According to Boltzmann equation in PET-MAD, on a structure that the potential relaxed and DFT didn't, with S's mass set to 79, RhIr3S6 (P-1) (temperature: 300, mass of: S, mass: 79.0) has an average lattice thermal conductivity at 300 K from the Boltzmann transport equation (machine-learned potential, mass of one element changed) of 16.47 W m-1 K-1, a maximum directional κ_lat at T = 300 K from the phonon BTE with an ML potential and an artificial mass for one element of 19.28 W m-1 K-1, a lattice thermal conductivity along the least conductive direction at 300 K (BTE, machine-learned potential, atomic mass of one element changed) of 13.88 W m-1 K-1, a ratio of maximum to minimum directional lattice thermal conductivity at 300 K from the Boltzmann transport equation with a machine learning potential and a modified atomic mass for one element of 1.39, an average κL at 300 K without isotope scattering (MLIP, BTE, one element's mass altered) of 16.69 W m-1 K-1 and an average fractional linewidth Γ/ω at T = 300 K from the ML-potential phonon BTE with a fictitious mass for one atomic species of 0.26 %.